| compound | system | method | remark | core-level C 1s binding energy (from the vacuum level of the adsorbate-free surface, calibrated to one measured line) [eV] |
|---|---|---|---|---|
| (101) surface of α-cristobalite SiO2 with a single-silanol density of 4.9 nm⁻² | C atom (in C9H24N3O3Zr; bonded to 3 H and N; one of 3 alike) of the adsorbed product of the step O-Zr(NEtMe)3* + O3 → O-Zr(NEtMe)2(NMeCHMe-OOOH)* (earlier: Zr(NEtMe)4 binds at O-H and loses NEtMe as HNEtMe), adsorption density 0.61 nm⁻² | r²SCAN ΔSCF on r²SCAN+rVV10 geometries | its lab check passed, but had no case like this; the product may have lower forms | 290.70 |
| HfO2(001) (monoclinic, hydroxylated, bridging OH at 7.6 nm⁻²) | C atom (bonded to H, O and 2 C) of intact adsorbed iPrOH, adsorption density 0.95 nm⁻² | HSE06 ΔSCF on r²SCAN+rVV10 geometries | its lab check passed, but had no case like this | 292.19 |
| hydroxylated α-Al2O3(0001) (15.3 bridging OH/nm²) | C atom (in a molecule with no bond to the surface; bonded to 3 H and Hf) of intact adsorbed Hf(MeCp)2Me(OMe), adsorption density 0.73 nm⁻² | r²SCAN ΔSCF on r²SCAN+rVV10 geometries | its lab check passed, but had no case like this | 287.63 |
| fluorinated anatase TiO2 (101) with 5.2 terminal F per nm² plus 5.2 bridging F per nm² | C atom (bonded to H, N and C; one of 2 alike) of intact adsorbed pyridine, adsorption density 0.86 nm⁻² | r²SCAN ΔSCF on r²SCAN+rVV10 geometries | its lab check passed, but had no case like this | 292.14 |
| beta-Si3N4 (0001) (clean surface) | C atom (in C6H14NSi; bonded to 2 H and C, and to Si of the surface; C-C 1.58 Å, C-surface Si 1.88 Å) of reacted SiH3(NiPr2) (split into C6H14NSi (on N and Si), H (on Si) and 2 × H (on N)), adsorption density 0.67 nm⁻² | PBEsol ΔSCF on r²SCAN+rVV10 geometries | its lab check passed, but had no case like this; the surface is metastable, as it has a lower form; other products may be lower | 289.81 |